Simulation summary

Compound & Space group & Case & Theory & Remark & Result \\
\hline
monoclinic MgPbGe$_{2}$N$_{4}$ & Cm & at 2 GPa & rev-vdW-DF2 & doubtful & hole mass (harmonic mean over directions) 0.702 m_e \\
monoclinic WMoO$_{6}$ & C2/m & - & SCAN & doubtful & hole mass (harmonic mean over directions) 1.865 m_e \\
cubic CaTiO3 & Pm-3m & - & DFT-PBE & - & hole mass (harmonic mean over directions) 1.161 m_e \\
Sc2InAl3N6 & Cm & -4.5% biaxial strain in the (001) plane, other dimensions held & DFT-r2SCAN & - & hole mass (harmonic mean over directions) 0.737 m_e; energy relative to the unstrained cell 81.85 meV/atom; mean in-plane stress, positive in tension -31.69 GPa \\
monoclinic SnGeC$_{2}$ & Cm & +1% biaxial strain in the (001) plane, other dimensions held & rev-vdW-DF2 & - & hole mass (harmonic mean over directions) 0.383 m_e \\
LaGaBi2O6 & R3 & - & r²SCAN+rVV10 & doubtful & hole mass (harmonic mean over directions) 1.243 m_e \\
trigonal ZnSiN$_{2}$ & P3m1 & - & DFT (LDA) & - & hole mass (harmonic mean over directions) 0.715 m_e; shear modulus (Hill average) 100.5 GPa; Young's modulus (Hill average) 257.9 GPa; elastic constant C11 340.5 GPa; elastic constant C12 134.6 GPa \\
rhombohedral ScInAl$_{2}$O$_{6}$ & R3 & -2% biaxial strain in the (0001) plane & DFT-PBEsol & doubtful & hole mass (harmonic mean over directions) 2.078 m_e \\
tetragonal Cu$_{2}$HgI$_{4}$ & - & - & GFN1-xTB (tight binding) & - & hole mass (harmonic mean over directions) 1.362 m_e \\
rhombohedral Mg$_{2}$SnSiO$_{6}$ & R3 & - & DFT-PBE & doubtful & hole mass (harmonic mean over directions) 2.115 m_e \\
NaSnP & P63mc & - & DFT-r2SCAN & - & hole mass (harmonic mean over directions) 0.473 m_e \\
LiGaS2 & R3m & - & DFT-PBEsol & - & hole mass (harmonic mean over directions) 0.740 m_e \\
V$_{2}$MoO$_{8}$ & - & 2D sheet, +1% uniaxial strain along a shortest lattice vector, other dimensions held & DFT-PBE & - & hole mass (harmonic mean over directions) 5.681 m_e; energy relative to the unstrained cell 0.804 meV/atom; uniaxial stress, positive in tension 0.836 N/m \\
monoclinic ZnCd$_{2}$WN$_{4}$ & Pc & - & GLLB-SC & - & hole mass (harmonic mean over directions) 1.388 m_e \\
trigonal Hg$_{2}$Zn$_{2}$S$_{3}$Se & P3m1 & - & DFT-r2SCAN & doubtful: the gap is so narrow that the bands may be inverted & hole mass (harmonic mean over directions) 0.179 m_e \\
monoclinic W$_{2}$Se$_{3}$S & Cm & +3% biaxial strain in the (100) plane & PBE+D3(BJ) & - & hole mass (harmonic mean over directions) 0.653 m_e; energy relative to the unstrained cell 24.68 meV/atom; mean in-plane stress, positive in tension 6.619 GPa \\
cubic SiGe$_{3}$C$_{4}$ & P-43m & - & GFN1-xTB (tight binding) & - & hole mass (harmonic mean over directions) 0.655 m_e \\
MgGeN2 & P3m1 & -0.5% biaxial strain in the (0001) plane & DFT-PBEsol & doubtful: the gap is so narrow that the bands may be inverted & hole mass (harmonic mean over directions) 0.378 m_e \\
trigonal Sn$_{3}$ZrS$_{4}$Se$_{4}$ & P-3m1 & - & GLLB-SC & - & hole mass (harmonic mean over directions) 0.599 m_e \\
WMoSe4 & Pmma & - & DFT (LDA) & - & hole mass (harmonic mean over directions) 0.981 m_e \\
monoclinic InAl$_{3}$PAs$_{3}$ & Pm & -2.4% uniaxial strain along [001], other dimensions held & DFT-PBEsol & - & hole mass (harmonic mean over directions) 0.247 m_e; energy relative to the unstrained cell 5.465 meV/atom; uniaxial stress, positive in tension -3.047 GPa \\
rhombohedral Cs$_{2}$LiLuCl$_{6}$ & R-3m & - & mBJ & - & hole mass (harmonic mean over directions) 2.442 m_e \\
Sr2LaRuO6 & R-3, #148 & - & DFT-r2SCAN & not the ground state & hole mass (harmonic mean over directions) 3.750 m_e; largest spin moment on one atom 1.645 μB \\
orthorhombic W$_{3}$MoSe$_{8}$ & Imm2 & -4.5% biaxial strain in the (010) plane & GFN1-xTB (tight binding) & doubtful & hole mass (harmonic mean over directions) 0.837 m_e \\